DFT results

ωB97M-V//ωB97X-D3(BJ) predicts that the gas-phase protonolysis SiH(CH$_3$)$_2$(N(CH$_3$)$_2$) + H$_2$ → SiH$_2$(CH$_3$)(N(CH$_3$)$_2$) + CH$_4$ has a Eckart tunneling factor at the highest transition state (100 °C) of 7.5, a Eckart tunneling factor at the highest transition state (200 °C) of 2.8, a Eckart tunneling factor at the highest transition state (300 °C) of 1.9 and a Eckart tunneling factor at the highest transition state (400 °C) of 1.6.
ωB97M-V//ωB97X-D3(BJ) predicts that the homogeneous gas-phase protolytic reaction between TaBr$_5$ and CH$_3$SH producing Ta(CH$_3$S)Br$_4$ and HBr has a Eckart tunneling factor at the highest transition state (100 °C) of 1, a Eckart tunneling factor at the highest transition state (200 °C) of 1, a Eckart tunneling factor at the highest transition state (300 °C) of 1 and a Eckart tunneling factor at the highest transition state (400 °C) of 1.
ωB97M-V//ωB97X-D3(BJ) predicts that the gas-phase oxygen transfer Ir(acac)(cod) + N2O → IrO(acac)(cod) + N2 (acac: acetylacetonate, cod: 1,5-cyclooctadiene) has a Eckart tunneling factor at the highest transition state (100 °C, triplet path) of 1.2, a Eckart tunneling factor at the highest transition state (200 °C, triplet path) of 1.1, a Eckart tunneling factor at the highest transition state (300 °C, triplet path) of 1.1 and a Eckart tunneling factor at the highest transition state (400 °C, triplet path) of 1.
ωB97M-V//ωB97X-D3(BJ) gives the gas-phase protolysis Cu(P(CH3)3)Cp + HI → Cu(P(CH3)3)I + CpH a Eckart tunneling factor at the highest transition state (100 °C) of 1, a Eckart tunneling factor at the highest transition state (200 °C) of 1, a Eckart tunneling factor at the highest transition state (300 °C) of 1 and a Eckart tunneling factor at the highest transition state (400 °C) of 1.
ωB97M-V//ωB97X-D3(BJ) predicts that Cl + SiCl(CH$_3$)$_3$ → HCl + SiCl(CH$_2$)(CH$_3$)$_2$ (abstraction, gas phase) has a Eckart tunneling factor at the highest transition state (100 °C) of 1, a Eckart tunneling factor at the highest transition state (200 °C) of 1, a Eckart tunneling factor at the highest transition state (300 °C) of 1 and a Eckart tunneling factor at the highest transition state (400 °C) of 1.
ωB97M-V//ωB97X-D3(BJ) (ωB97X-V for some structures) predicts that the gas-phase ligand exchange Ru(acac)2(CO)2 + BH3 → RuH(acac)(CO)2 + BH2OC(CH3)(CHC(CH3)(O)) (acac: acetylacetonate) has a Eckart tunneling factor at the highest transition state (100 °C) of 1, a Eckart tunneling factor at the highest transition state (200 °C) of 1, a Eckart tunneling factor at the highest transition state (300 °C) of 1 and a Eckart tunneling factor at the highest transition state (400 °C) of 1.
ωB97M-V//ωB97X-D3(BJ) gives the gas-phase addition W((CH3)3CN)2(N(CH3)2)2 + H2 → WH((CH3)3CNH)((CH3)3CN)(N(CH3)2)2 a Eckart tunneling factor at the highest transition state (100 °C) of 13, a Eckart tunneling factor at the highest transition state (200 °C) of 3.7, a Eckart tunneling factor at the highest transition state (300 °C) of 2.3 and a Eckart tunneling factor at the highest transition state (400 °C) of 1.8.
ωB97M-V//ωB97X-D3(BJ) predicts that the homogeneous gas-phase protolytic reaction between Ga(C$_2$H$_5$)F$_2$ and HF producing GaF$_3$ and C$_2$H$_6$ has a Eckart tunneling factor at the highest transition state (100 °C) of 2.6, a Eckart tunneling factor at the highest transition state (200 °C) of 1.8, a Eckart tunneling factor at the highest transition state (300 °C) of 1.5 and a Eckart tunneling factor at the highest transition state (400 °C) of 1.3.